DD-RSH-CAM run on 2H-WSe2, substitutional Ni impurity at the W site (Ni_W) (remark: less sure for a partly filled d or f shell; a charge may not be stable; this method missed its lab check) finished: (+/0) thermodynamic transition level above the valence band edge = 0.01 eV, (+/0) thermodynamic transition level below the conduction band edge = 1.50 eV
PBE0-D3(BJ)//ωB97X-D3(BJ) run on gaseous GeBrI2, name: bromodiiodogermyl radical (remark: not checked against measurements) finished: IE_v = 8.47 eV, adiabatic ionisation potential (AIP) = 7.78 eV, electron affinity (adiabatic) = 3.69 eV
RPBE ΔSCF on r²SCAN+rVV10 geometries run on uncovered (111) face of rhodium, surface Rh atom (bonded to 9 Rh, and to Ge of the adsorbate; level with the adsorbate-free surface's top heavy atom) beside reacted GeCl4 (split into Ge (on Rh) and 4 × Cl (on Rh)), coverage 1.01 × 10¹⁴ cm⁻² (remark: its lab check passed, but had no case like this; other products may be lower) finished: E_B(Rh 3d5/2) (E_F = 0, calibrated to one experimental line) = 306.86 eV, Rh 3d5/2 BE shift from the substrate signal = -0.36 eV
PBE0-D3(BJ)//ωB97X-D3(BJ) run on gas-phase ion-pair formation e⁻ + Cu(acac)(N2) → Cu(N2)⁺ + acac⁻ + e⁻, acac: acetylacetonato (remark: not checked against measurements) finished: thermochemical threshold at 0 K = 8.25 eV
DFT (r2SCAN) run on an extra P atom in amorphous Ti37Al27C36, relaxed from the largest voids, mean over sites (remark: not checked against measurements; a learned potential made the glass) finished: heat of solution relative to bulk P = -0.56 eV
r²SCAN+rVV10 run on Pca2₁ ZrO2 with 6.25% Sr on cation sites, compensated by vacancies on 3.12% of O sites, (111) film, in-plane biaxial strain 0%, a single quasi-random Zr30Sr2O62 configuration (remark: not checked against measurements) finished: mean static relative permittivity at constant strain = 25.5, through-thickness static dielectric constant at fixed strain = 26.7, orientationally averaged ε_∞ = 4.92, ε_11^S (static, a = long axis) = 22.2, clamped static relative permittivity along b = 25.6, static dielectric tensor component ε_33 at fixed strain, with 3 along the polar axis c = 28.8
HSE06 on r²SCAN geometries run on In-Ga-Zn oxide (amorphous, 1:3:2 metal atomic ratio), O atom (of a hydroxyl; neighbours Ga at 1.84 Å (which has 4 O), In at 2.17 Å (6 O); H at 0.997 Å; 1.0 Å from the defect) at interstitial H (charge +1; as a hydroxyl; nearest metals Zn at 2.4 Å, Ga at 2.4 Å, In at 2.7 Å, Zn at 3.1 Å and In at 3.1 Å) (remark: such values missed their lab check; a learned potential made the glass; the sign means little, as η is near 1) finished: C_Q (e²qQ/h) of ¹⁷O = -4.65 MHz, EFG tensor asymmetry = 0.90
RPBE//rev-vdW-DF2 run on H atom transfer from adsorbed CH3CHCH to the Si-terminated (112) surface of tetragonal MoSi2, leaving CH2CHCH* (remark: not checked against measurements) finished: reaction energy with each species adsorbed separately = 0.08 eV
collision theory for hard spheres 5 Å across run on metathesis reaction Ta(CH3O)5 + AlH3 → TaH(CH3O)4 + AlH2(CH3O) in the gas phase (remark: not checked against measurements; no saddle was found, and the real rate may be far lower; the pair may be trapped as a complex) finished: common logarithm of an upper bound on the second-order rate coefficient in cm³ molecule⁻¹ s⁻¹ at 100 °C in the infinite-pressure limit = -9.4, common logarithm of an upper bound on the second-order rate coefficient in cm³ molecule⁻¹ s⁻¹ at 200 °C in the infinite-pressure limit = -9.3, common logarithm of an upper bound on the second-order rate coefficient in cm³ molecule⁻¹ s⁻¹ at 300 °C in the infinite-pressure limit = -9.3, common logarithm of an upper bound on the second-order rate coefficient in cm³ molecule⁻¹ s⁻¹ at 400 °C in the infinite-pressure limit = -9.3
hybrid DFT (HSE06) run on β-Si3N4 [#176], substitutional Os impurity at the Si site (Os_Si), spin state with total moment 1 μB for defect charge -1 and 0 μB for defect charge -2, metastable form of the defect at charge -2 (remark: one charge is never the lowest (negative U); a lower electronic state was found; such values missed their lab check) finished: relaxation energy in charge state -1, from the equilibrium geometry of charge state -2 = 0.79 eV, Huang-Rhys parameter for charge state -1, from the relaxed geometry of charge state -2 = 21, effective harmonic phonon energy of the q = -1 potential energy curve in the -1/-2 configuration coordinate diagram = 30 meV, relaxation energy in charge state -2, from the equilibrium geometry of charge state -1 = 0.74 eV, Huang-Rhys parameter for charge state -2, from the relaxed geometry of charge state -1 = 20, effective harmonic phonon energy of the q = -2 potential energy curve in the -1/-2 configuration coordinate diagram = 30 meV
DFT (r2SCAN) run on AlRu [#221], uniaxial tension along [100] superimposed on a constant hydrostatic pressure of 8 GPa, other stress components relaxed, stress and strain relative to the hydrostatic state finished: dilatation at 1% applied strain in tension = 0.4 %, dilatation at 2.5% applied strain in tension = 0.9 %, dilatation at 5% applied strain in tension = 1.8 %, dilatation at 7.5% applied strain in tension = 2.8 %, dilatation at 10% applied strain in tension = 3.8 %, dilatation at 12.5% applied strain in tension = 4.8 %
a mean-field microkinetic model on r²SCAN+rVV10//rev-vdW-DF2 (worse than guessing on published processes) run on thermally activated atomic layer deposition of Al3Ta on the Al termination of Al3Ta(110) by successive exposures to Ta[N(CH3)2]5, Al(CH3)3 and then H2, doses: 10 Pa for 2 s then 100 Pa for 10 s then 100 Pa for 10 s, with 5 s purges (remark: this model missed its lab check; the model has no sink for the precursor's carbon, so any that stays limits growth; saturation is unsure, as dense layers rebuild the surface; no growth of Al3Ta, with solid TaC favoured; that may be false, as this functional puts deposition too far uphill; not yet steady) finished: net Al GPC at 100 °C = -0.015 atoms/nm², net Ta GPC at 100 °C = 0.00 atoms/nm²
ωB97M-V/SMD//B3LYP-D4 run on conversion of SiF3(OSiH3) and H2SO4 to SiF3(OS(O)2(OH)) and SiH3(OH) in aqueous medium, 1 M undissociated species in pure water, implicit solvent only (remark: checked against only a few measurements) finished: G(products) − G(reactants) at 25 °C = 51.1 kJ mol⁻¹, electronic reaction energy ΔE = 49.7 kJ mol⁻¹
B2GP-PLYP-D3(BJ)//ωB97X-D3(BJ) run on gas-phase dissociative electron attachment e⁻ + Ti(vinyl)Cl3 → TiCl3 + C2H3⁻ (remark: not checked against measurements) finished: thermochemical threshold at 0 K = 2.13 eV
DFT (r2SCAN) run on a-InGaZnO4 (cooling rate 270 K/ps), Zn atom (bonded to 4 O; 3.58 Å from the defect) at an O vacancy holding one H (charge -1; as H on metal; the missing O was bonded to 2 In, 1 Ga and 1 Zn; nearest metals Zn at 1.8 Å, In at 1.8 Å, Ga at 1.9 Å, In at 2.7 Å and Ga at 3.3 Å) (remark: not checked against measurements; a learned potential made the glass; it may ionize in a larger cell; metals trap two of the electrons, and in HSE06 such forms are almost never as stable as charge +1; includes a lasting rearrangement of the glass; without the cell's charged background, about 0.2 eV higher per unit of positive charge; with the core hole its sign may differ) finished: Zn 1s binding energy shift in the initial-state approximation, relative to the Zn mean in the pristine film = 0.16 eV, initial-state Zn 1s core-level shift (CLS) from the same atom's binding energy in the pristine structure = 0.18 eV
HSE06 on r²SCAN geometries run on In-Ga-Zn oxide (amorphous, 1:1:2 metal atomic ratio), O atom (neighbours Ga at 1.82 Å (which has 4 O), Ga at 1.86 Å (3 O), Zn at 1.97 Å (4 O); 3.42 Å from the defect) at an O vacancy holding one H (charge 0; as H on metal; the missing O was bonded to 2 Ga and 1 Zn; nearest metals Ga at 1.9 Å, Zn at 2.5 Å, Ga at 2.7 Å, Zn at 3.1 Å and Zn at 3.2 Å) (remark: a learned potential made the glass; this form is never the stable one in HSE06) finished: spin-up minus spin-down s-electron count in the atomic PAW sphere = 0.008 electrons, atomic p spin population (PAW sphere) = 0.059 electrons
HSE06 on r²SCAN geometries run on In-Ga-Zn oxide (amorphous, 2:1:2 metal atomic ratio), O atom (bonded to 2 Ga and 1 Zn; 2.61 Å from the defect) at interstitial H (charge +1; as a hydroxyl; nearest metals Ga at 2.3 Å, Zn at 2.4 Å, Ga at 2.5 Å, Ga at 2.9 Å and In at 3.3 Å) (remark: such values missed their lab check; a learned potential made the glass; includes a lasting rearrangement of the glass) finished: C_Q (e²qQ/h) of ¹⁷O = 5.33 MHz
unimolecular rate theory on r²SCAN-D4//PBE0-D3(BJ) run on gaseous Ru(C6H6)(tmm), 10 Pa in 100 Pa of N2, tmm: trimethylenemethane (remark: the same calculation in ωB97M-V missed its lab check on main-group rates) finished: lg(k_upper / s⁻¹) at 100 °C, one-step unimolecular decomposition, sum over channels = -22.6, lg(k_upper / s⁻¹) at 200 °C, one-step unimolecular decomposition, sum over channels = -13.9, lg(k_upper / s⁻¹) at 300 °C, one-step unimolecular decomposition, sum over channels = -8.2, lg(k_upper / s⁻¹) at 400 °C, one-step unimolecular decomposition, sum over channels = -4.2, lower-limit temperature for total one-step unimolecular decomposition at 0.01 s⁻¹ = 475 °C
transition-state theory on HSE06-D3(BJ)//r²SCAN+rVV10 with a ωB97M-V cluster correction run on Si0.5Ge0.5(100) 2×1 with a single Cl bonded to each dimer atom, etch step (*Ge)GeCl3 → *GeCl + GeCl2(g) (GeCl2 leaving; once the site has reacted with 2 Cl2), Ge site with initial bonds d(Ge–Cl) = 2.17, 2.17 and 2.18 Å, d(Ge–Ge) = 2.57 Å, A_cell = 1.22 nm² (remark: r2SCAN+rVV10 missed its lab check on barriers; a lower path may exist; includes the strain of a crowded layer; one random arrangement of the alloy) finished: lg(k/s⁻¹) for passage over the barrier at 25 °C = 3.6, lg(k/s⁻¹) for passage over the barrier at 250 °C = 7.8, lg(k/s⁻¹) for passage over the barrier at 600 °C = 10.0
r²SCAN+rVV10 run on clean (0001) facet of Ru, reaction [C6H17N2Si]* + CoCp(CO)2 → [C6H17N2Si]Co(C5H5)(CO)* + CO (CoCp(CO)2 = dicarbonyl(cyclopentadienyl)cobalt) at a full inhibitor layer of bis(dimethylamino)dimethylsilane (bound by SiMe2(NMe2)2 → SiC6H17N2* + ½ H2; 1.9 per nm²), lateral cell area: 1.57 nm² (remark: its electronic state is in doubt) finished: partial charge of the reacting N atom at the transition state from Bader analysis = -1.42 e, partial charge of the reacting Co atom at the transition state from Bader analysis = 0.86 e, partial charge of the reacting C atom at the transition state from Bader analysis = 1.04 e
a collision-limit estimate on ωB97M(2)//PBE0-D3(BJ) run on gas-phase reaction HfCp(OMe)3 → HfCp(OMe)2 + OMe (remark: not checked against measurements) finished: log₁₀ of the upper-bound high-pressure-limit rate coefficient in s⁻¹ at 200 °C = -32.4, log₁₀ of the upper-bound high-pressure-limit rate coefficient in s⁻¹ at 300 °C = -23.4, log₁₀ of the upper-bound high-pressure-limit rate coefficient in s⁻¹ at 400 °C = -17.0
hybrid DFT (HSE06) run on N on As's site in free-standing monolayer arsenene (buckled honeycomb) finished: favored charge state with the Fermi energy at the gap centre = 0.00 e, single stable charge state = 0.00 e
r²SCAN-D4//ωB97X-D3(BJ) run on gas-phase ion-pair dissociation e⁻ + C6F14 → CF3CF2CFCF2CF2CF3⁺ (rearranged) + F⁻ + e⁻, parent molecule: perfluorohexane (remark: not checked against measurements) finished: thermochemical threshold at 0 K = 10.67 eV
DD-PBE0 on HSE06 geometries run on alpha-GaN, substitutional Li impurity at the Ga site (Li_Ga), charge 0, spin 1, about Cs symmetry, nucleus: Ga with 4 N at 1.92 to 1.96 Å, 1.96 Å from the atom with the most spin, mean of 3 alike finished: nuclear quadrupole coupling constant (NQCC) of gallium-69 = 15.0 MHz, spin density integrated over the atom's Voronoi cell = -0.005 electrons